DFT results

MoTiHgO6 in P3, trigonal / r²SCAN / distance to the convex hull: 71 meV/atom / E_coh per atom: 5.18 eV per atom / ρ_calc: 6.52 g/cc / energy of formation including the spin-orbit interaction: -2.084 eV per atom
RaLi2Se2 in I4/mmm, tetragonal / r²SCAN / average Bader volume per Li atom: 3.7 Å³ / average Bader volume per Ra atom: 31.5 Å³ / average Bader volume per Se atom: 41.0 Å³